Simulation summary

When the reaction OH* + MeSO3H → O3SMe* + H2O (MeSO3H = methanesulfonic acid) on amorphous HfO2 with 6.7 OH/nm² (1.19 nm² cell, gas at 10 Pa) is calculated with transition-state theory on HSE06-D3(BJ)//r2SCAN+rVV10 (remark: r2SCAN+rVV10 missed its lab check on sticking probabilities; no saddle was found; one patch of a glass that a learned potential made; other bonds change too; with estimated vibrations), the log₁₀ of the net reaction rate per surface site (s⁻¹) at 150 °C, side reactions ignored is 4.4, the log₁₀ of the net reaction rate per surface site (s⁻¹) at 250 °C, side reactions ignored is 4.4, the log₁₀ of the net reaction rate per surface site (s⁻¹) at 350 °C, side reactions ignored is 4.1 and the log₁₀ of the net reaction rate per surface site (s⁻¹) at 450 °C, side reactions ignored is 3.9.
We ran HSE06-D3(BJ)//r2SCAN+rVV10 on the etch step (*Si)2(*SiH)SiF + HF(g) → (*Si)2SiF2 + *SiH2 (HF breaking the Si-Si dimer bond; doped with As; As in place of a subsurface Si, two bonds from the site) on Si(100)-(2×1):H with one H per dimer atom (1.18 nm² cell) (remark: a state is metallic, and so sensitive to the k-mesh; for very heavy doping, and the dopant's effect is uncertain by about 0.1 eV; its electronic state is in doubt; its k-points omit Γ, so the gap may be too wide) and found that its calculated electronic gap of the thin slab model with surface-bound products, counting surface states is 0.06 eV.
We ran r2SCAN+rVV10 on polar orthorhombic (Pca21) ZrO2 with Y on 12.5% of the cation sites and Mo on 6.25% of the cation sites (stress-free, one quasi-random Zr26Y4Mo2O64 cell, lowest unconstrained path found for polarization reversal in 32 formula units) (remark: not checked against measurements; the path passes a structure below both polar states; its saddle is one of uniform reversal) and found that its energy barrier for polarization reversal is 11.9 meV per formula unit.
We ran GGA-PBEsol on the step along [3-31] on the (110) surface of MoSi2 (C11b structure, unreconstructed, one layer high, from the vicinal (2 1 -3) surface with terraces 3.4 Å wide, for the Mo atom with 9 neighbours within 3.13 Å) and found that its outward relaxation perpendicular to the vicinal surface relative to the bulk-terminated position is -0.05 angstrom, its mean signed deviation of bond lengths from their bulk values is -0.6 % and its occupied d-band center relative to the Fermi level is -2.60 eV.
We ran r2SCAN meta-GGA on an O atom (bonded to 3 In; 2.79 Å from the defect) at interstitial H (charge -1; as a hydroxyl; nearest metals Zn at 2.4 Å, In at 2.6 Å, In at 2.6 Å, In at 3.0 Å and In at 3.0 Å) in amorphous multicomponent oxide with In, Ga and Zn cations in a mole ratio of 4:2:3 (remark: such values missed their lab check; a learned potential made the glass; it may ionize in a larger cell; metals trap two of the electrons, and in HSE06 such forms are almost never as stable as charge +1; includes a lasting rearrangement of the glass) and found that its ¹⁷O quadrupole coupling constant (C_Q) is 5.48 MHz and its EFG asymmetry parameter η is 0.22.
When Cl substituting for Si at the coincidence interface of Si-terminated CoSi2(111) with N-terminated wurtzite AlN(000-1) (one solute atom per 1.10 nm², matched at 9:13 surface cells, rotated by 13.9°, AlN strained by 0.7% and 0.7%) is calculated with RPBE (remark: the same calculation in r2SCAN missed its lab check; an idealized interface, with no sites tried inside the AlN; the conductor would break within itself first), the Δ(2γ_int) per solute atom in the Rice-Wang model, solute on the CoSi2 fracture surface (negative = embrittling) is -1.58 eV.
When antipolar orthorhombic (Pbca) ZrO2 with Sn on 25% of the cation sites (stress-free, one quasi-random Zr24Sn8O64 cell) is calculated with DFT-LDA (remark: not checked against measurements), the shortest axis of the pseudocubic unit cell is 4.985 angstrom, the intermediate edge length of the pseudocubic cell is 5.032 angstrom and the longest cell edge in the pseudocubic setting is 5.198 angstrom.
We ran ωB97M-V//ωB97X-D3(BJ) on TeHI⁺ → I⁺ + TeH in the gas phase (remark: not checked against measurements) and found that its D(0 K) is 3.25 eV.
We ran r2SCAN+rVV10 on an isolated Mo adatom on Cu(111) under 1.5% biaxial compressive strain (remark: not checked against measurements) and found that its Ea for hopping along the fast-diffusion direction is 0.019 eV.
When an In atom (neighbours O at 2.00, 2.06, 2.12 and 2.12 Å; nearest metal Ga at 3.11 Å; 4.31 Å from the defect) at an O vacancy (charge +1; the missing O was bonded to 2 In and 2 Zn; nearest metals In at 2.2 Å, Zn at 2.4 Å, In at 2.5 Å, Zn at 2.6 Å and Ga at 3.7 Å) in reduced-density amorphous InGaZnO4 (ρ = 5.24 g cm⁻³) is calculated with r2SCAN meta-GGA (remark: a learned potential made the glass; this form is never the stable one in HSE06), the atomic s spin population ρs in the PAW sphere is 0.003 electrons, the np↑ − np↓ within the atomic PAW sphere is 0.002 electrons and the d component of the site-projected spin magnetisation (PAW sphere) is 0.001 electrons.
When a-InGaZnO (In:Ga:Zn = 3:2:1) with one O atom replaced by F (at an O site originally bonded to Ga at 2.00 Å, In at 2.15 Å, In at 2.17 Å, In at 2.23 Å) is calculated with HSE06 hybrid DFT (remark: a learned potential made the glass; not checked against measurements; one site in one model), the V_O filling energy per ½F2 (charge 0 vacant, +1 occupied, εF at the CBM, negative if energy is released) is -4.80 eV and the V_O filling energy per ½F2 (charge +2 vacant, +1 occupied, εF at the CBM, negative if energy is released) is -4.14 eV.
When a Cl atom (bonded to Al, and to Mg of the surface; one of 2 alike) of intact adsorbed AlCl3 on clean MgO(100) (coverage 0.71 per nm²) is calculated with r2SCAN ΔSCF on r2SCAN+rVV10 geometries (remark: not checked against measurements), the Cl 2p3/2 binding energy minus that of Cl bonded to Al in gaseous AlCl3 is -2.57 eV, the initial-state part of BE(Cl 2p3/2) − BE(2p3/2 of Al-bonded Cl in AlCl3 gas) is -1.51 eV and the Cl 2p3/2 final-state shift (screening part only) vs. Al-bonded Cl in AlCl3(g) is -1.06 eV.
When Hf(OtBu)4 adsorbed on hydroxylated monoclinic ZrO2(-111), with 4.5 bridging OH per nm² (coverage 0.56 per nm², intact) is calculated with HSE06-D3//r2SCAN+rVV10 (remark: not checked against measurements; a bond of the surface opens), the adsorbate binding energy Eb (more negative = stronger binding) is -3.09 eV.
When a Zn atom (bonded to 4 O at 1.87 to 2.05 Å) in amorphous In-Zn oxide (In:Zn = 1:1) (defect-free, quenched sample 1) is calculated with r2SCAN meta-GGA (remark: such values missed their lab check; a learned potential made the glass), the ⁶⁷Zn C_Q is -21.1 MHz and the EFG asymmetry parameter η is 0.55.
We ran LAK on r2SCAN geometries on an O atom (bonded to 1 In, 1 Ga and 1 Zn at 1.88 to 2.10 Å) in amorphous In-Ga-Zn oxide (In:Ga:Zn = 1:1:2) (defect-free, quenched sample 1) (remark: such values missed their lab check; a learned potential made the glass) and found that its ¹⁷O quadrupole coupling constant (C_Q) is 2.78 MHz.
We ran r2SCAN meta-GGA on V_N near the interfaces of Si3N4 on polar-terminated Al0.25Ga0.75N (4.0 Å into the amorphous Si3N4 from interface 2, the N face, (000-1), of Al0.25Ga0.75N against Si3N4, at a site bonded to 3 Si) (remark: one site in one model; one charge is only metastable; the same calculation in HSE06 missed its lab check) and found that its thermodynamic charge-state transition energy (+1/0) from the valence band top of Al0.25Ga0.75N is 3.27 eV.
When gaseous N(OH)⁺ (doublet, cation of: hydroxonitrogen) is calculated with ωB97X-D3(BJ), the Hirshfeld charge of the nitrogen atom is 0.41 e, the hydroxo ligand Hirshfeld charge q(OH) is 0.59 e, the spin population (Hirshfeld) of the nitrogen atom is 0.79 and the Hirshfeld spin on the coordinated OH group is 0.21.
When the Mo(110)/w-AlN(0001)/Mo(110) capacitor in short circuit (12 cation planes thick, bcc Mo strained to fit the film, abrupt single-domain model) is calculated with TASK on r2SCAN+rVV10 geometries (remark: the same calculation in r2SCAN+rVV10 missed its lab check; includes any change in the interface's bonding), the ΔΦB for electrons (P away from electrode − P toward electrode) is -0.69 eV.
We ran HSE06 on r2SCAN geometries on an O atom (bonded to 3 Ga; 3.00 Å from the defect) at an O vacancy (charge +2; the missing O was bonded to 1 In and 3 Ga; nearest metals In at 2.0 Å, Ga at 2.2 Å, Ga at 2.4 Å, Ga at 2.8 Å and Ga at 3.3 Å) in amorphous oxide of In and Ga in the atomic ratio 1:5 (remark: such values missed their lab check; a learned potential made the glass; includes a lasting rearrangement of the glass) and found that its ¹⁷O quadrupole coupling constant (C_Q) is 5.85 MHz.
When the etch step *OH + *OH → *O + H2O(g) (H2O forming from OH and a neighbouring OH; once the site has reacted with 2 HCl) on tetragonal SrTiO3(001) (clean, SrO-terminated) (1.21 nm² cell) is calculated with RPBE//r2SCAN+rVV10 (remark: not checked against measurements; the initial surface may have a lower form), the E_rxn to the isolated products is 0.91 eV.
When BN (P-6m2) is calculated with r2SCAN+rVV10//rev-vdW-DF2 (remark: not checked against measurements), the ΔHf(298 K) from α-B(s) and N2(g, 1 bar), harmonic approximation is -1.367 eV/atom.
When the gas-phase reaction CoBr2 + H2 → CoHBr + HBr is calculated with ωB97M-V//PBE0-D3(BJ) (remark: not checked against measurements; the saddle lies below the separated products; oxidative addition wasn't searched), the one-step barrier height in enthalpy at 298 K with respect to the free reactants is 138.0 kJ/mol, the ΔG^‡ at 298 K, 1 bar for one step, referenced to isolated reactants is 161 kJ/mol, the ΔG^‡ at 500 K, 1 bar for one step, referenced to isolated reactants is 178 kJ/mol and the ΔG^‡ at 700 K, 1 bar for one step, referenced to isolated reactants is 195 kJ/mol.
When MoO2Cl2 adsorbed on a full inhibitor layer of (dimethylamino)trimethylsilane (bound by SiMe3(NMe2) + H* → SiC3H9* + C2H7N; 2.5 per nm²), less one molecule per cell, on amorphous Si2N2O (1.7 NH2/nm², 3.4 OH/nm², 3.4 NH/nm²) (1.18 nm² cell) is calculated with transition-state theory on HSE06-D3(BJ)//r2SCAN+rVV10 (remark: not checked against measurements; one patch of a glass that a learned potential made; the slab has a lower form; with estimated vibrations), the Arrhenius activation energy of molecular desorption at 400 °C is 1.23 eV, the log10 k_des (k_des in s⁻¹) for desorption of the intact molecule at 250 °C is 7.0, the log10 k_des (k_des in s⁻¹) for desorption of the intact molecule at 400 °C is 9.6 and the log10 k_des (k_des in s⁻¹) for desorption of the intact molecule at 550 °C is 11.3.
When free-standing porous graphene (one hexagon of six atoms removed, all 6 edge atoms singly H-terminated) with one N2 molecule on it is calculated with HSE06-D3(BJ) on r2SCAN+rVV10 geometries (remark: r2SCAN+rVV10 missed its lab check on the few such cases measured), the energy of physisorption (negative if energetically favourable) is -0.147 eV.
When the [Ni(NH3)(H2O)5]2+ cation in aqueous media (octahedral, triplet) is calculated with B3LYP-D4/C-PCM with 12 explicit outer waters, the dav(Ni–N_ammine) is 2.078 angstrom, the Ni–water bond distance (avg.) is 2.118 angstrom, the count of donated hydrogen bonds to outer-sphere water is 9 and the number of HOH···solute hydrogen bonds from the outer waters is 3.
When the second intermediate in the aqueous cleavage of the Ti-N bond of Ti(OOH)(OH)2-NHTi(OH)3 (a cluster model of titanium nitride in peroxide) by HO2⁻ (keeping its O-O bond) (3 further explicit waters, etchant at 1 mol/L, a path on which the metal first binds the new group; at this point: with the bond whole and a new group other than water on the metal) is calculated with ωB97M-V/SMD//B3LYP-D4, the Wiberg bond index of the Ti–N bond to the leaving group is 0.54, the IAO atomic charge at the Ti centre is 1.39 e and the IAO partial charge of the leaving nitrogen atom is -0.97 e.
When the ionization of [Sb(C2H4NO2)(OH)2(H2O)] in water to its conjugate base [Sb(C2H4NO2)(OH)3]⁻ and H⁺ (ligand, in any protonation state: glycinate) is calculated with PBE0-D3(BJ)/SMD//B3LYP-D4 with no outer waters and a literature proton hydration energy (remark: the same calculation in ωB97M-V/SMD missed its lab check; the method's mean absolute error on like measurements is 4.1 log units), the acid dissociation constant (pKa) at 25 °C is 10.3.
We ran r2SCAN+rVV10 on AlN (wurtzite), Mg content 16.7% and Ta content 8.33% of cation sites ((0001) film at -1% biaxial strain, one quasi-random Al36Mg8Ta4N48 cell) (remark: this method missed its lab check) and found that its square of the thickness-mode electromechanical coupling factor kt is 8.2 %.
We ran r2SCAN+rVV10 on the reaction N-H* + CoCp2 → N-Co(C5H5)* + CpH (first ligand exchange) on β-Si3N4(0001) with 6.0 NH2 and 6.0 NH per nm² (1.50 nm² cell) (remark: not checked against measurements) and found that its reactant adsorption energy (negative if bound) is -0.54 eV and its product-complex energy relative to the separated reactants (products adsorbed, not yet desorbed) is 1.09 eV.
When [WO4]2- + C2H2O4 = [WO2(C2O4)(OH)2]2- (aqueous) (ligand, in any protonation state: oxalate) is calculated with DLPNO-CCSD(T)/CBS//B3LYP-D4 plus ωB97M-V/SMD solvation with no outer waters (remark: not checked against measurements, and ωB97M-V/SMD's mean absolute error on binding constants is 8.1 log units), the log10(Keq) at T = 25 °C is 14.2.
When a sodium interstitial defect (Na_i) in cubic BAs (F-43m) (in the lowest form on its migration path) is calculated with r2SCAN meta-GGA (remark: not checked against measurements), the one third of the trace of the isotropic elastic dipole tensor, Tr(P)/3, in the +1 charge state with the Fermi energy at the valence-band edge (positive if the defect expands the lattice) is 15.2 eV.
When a surface Ti atom (bonded to 8 Si, and to C of the adsorbate; level with the adsorbate-free surface's top heavy atom) beside reacted GaEt3 (split into C4H10Ga (on Si and Ti) and C2H5 (on Si and Ti)) on bare C54-phase TiSi2(001) (coverage 0.64 per nm²) is calculated with r2SCAN+rVV10 (remark: the thin slab distorts; the surface is metastable, as it has a lower form; other products may be lower), the distance from Ti to its nearest bonded Si neighbour is 2.55 angstrom, the longest Ti–Si bond length is 3.00 angstrom and the bond length between surface Ti and adsorbate C is 2.68 angstrom.